Al2Se3 (Imm2), (110) surface, 10.9 Å film
functional: r2SCAN
VBM depth below vacuum: 6.5 eV

monoclinic SnSSe (P2/m), freestanding sheet, 1L
functional: PBEsol+D3(BJ)
VBM depth below vacuum: 6.2 eV

monoclinic Hf₂Zr₂S₇Se (Cm), freestanding sheet, layer count 2
functional: HSE06+D3(BJ)
VBM depth below vacuum: 6.8 eV

RbK₄F₅, thin (110)-oriented layer, slab thickness ca. 11 Å, Miller indices {321} in the underlying cubic lattice, Cs substitution at the outermost K positions
functional: r2SCAN
VBM depth below vacuum: 5.4 eV

Ca3InN3 (Cmcm), (001) surface, 10.0 Å film
functional: HISS
VBM depth below vacuum: 4.2 eV

MgSnGe2O6 (R3), sheet, 1 layer
functional: vdW-DF2
remark: doubtful
VBM depth below vacuum: 6.1 eV

BiSbSTe₂, freestanding sheet
functional: PBEsol
VBM depth below vacuum: 5.2 eV

rhombohedral KRhTe₂ (11-20) (R3m), 8.2 Å slab
functional: r2SCAN
VBM depth below vacuum: 3.7 eV

orthorhombic KSrBr₃ (100) (Cmcm), 8.8 Å slab
functional: vdW-DF-C09
VBM depth below vacuum: 6.0 eV

orthorhombic Ga₅NPAs₃ (100) (Imm2), 7.6 Å slab
functional: PBEsol
VBM depth below vacuum: 4.8 eV

layered antiperovskite Na₄OI₂ (100), 11.6 Å slab
functional: HISS
VBM depth below vacuum: 5.8 eV

HfZrS₂Se₂, freestanding sheet
functional: r2SCAN
VBM depth below vacuum: 6.3 eV